DFT results

When CoPaI₆ (P3̄1m) is calculated with r²SCAN+U+rVV10, the spacing between the uppermost valence band and the next one of like spin is 0.00 eV.

When NaYb(CO3)2 (Pmc21) is calculated with r²SCAN, the spacing between the uppermost valence band and the next one of like spin is 0.00 eV.

We ran r²SCAN+U on CsRb₂V₃F₁₂ (P1̄) and found that its spacing between the uppermost valence band and the next one of like spin is 0.04 eV.

We ran r²SCAN+U on Hg₄NiF₁₀ (C2/m) and found that its spacing between the uppermost valence band and the next one of like spin is 0.16 eV.

We ran r²SCAN on CsFeIO6 (P312) and found that its spacing between the uppermost valence band and the next one of like spin is 0.26 eV.

We ran r²SCAN+U on elpasolite Cs₂LiCeCl₆ and found that its spacing between the uppermost valence band and the next one of like spin is 2.09 eV and its ΔE to VB top of opposite spin is 2.11 eV.

When Ba₂Ni(BO₃)₂ (R3̄m) is calculated with r²SCAN+U, the spacing between the uppermost valence band and the next one of like spin is 0.01 eV.

When Cu2OF2 (Fddd) is calculated with r²SCAN, the spacing between the uppermost valence band and the next one of like spin is 0.00 eV.

We ran r²SCAN on double perovskite Sr₂YbRuO₆ and found that its spacing between the uppermost valence band and the next one of like spin is 0.00 eV.

We ran r²SCAN+rVV10 on Ba5Sb2AsO (Cmc21) and found that its spacing between the uppermost valence band and the next one of like spin is 0.00 eV.

We ran r²SCAN on Na₂Ag₂NpSe₄ (C2/m) and found that its spacing between the uppermost valence band and the next one of like spin is 0.32 eV.

When LiCoF₆ (P1̄) is calculated with r²SCAN+U, the spacing between the uppermost valence band and the next one of like spin is 0.20 eV.